## reaction Ru(cymene)(chd)* → Ru(cymene)* + chd* on Ru(0001) precovered with 3.8 NH per nm², 1.59 nm² cell, chd: 1,3-cyclohexadiene, cymene: p-cymene
harmonic transition-state theory on rev-vdW-DF2 results
remark: this method missed its lab check on clean surfaces' barriers; the path may rise further; any barrier to entering the layer is left out; only an estimate, as no saddle converged; may be too fast, as any rise to the separated fragments isn't counted
decadic logarithm of the reactive sticking coefficient at 300 °C in the absence of blocking by the layer: -5.8

## reaction Ir(EtCp)(chd)* → Ir(EtCp)* + chd* on Ir(111) precovered with 5.0 O per nm², 1.61 nm² cell, chd: 1,3-cyclohexadiene
harmonic transition-state theory on rev-vdW-DF2 results
remark: this method missed its lab check on clean surfaces' barriers; the path may rise further; any barrier to entering the layer is left out; only an estimate, as no saddle converged; may be too fast, as any rise to the separated fragments isn't counted
decadic logarithm of the reactive sticking coefficient at 300 °C in the absence of blocking by the layer: 0.0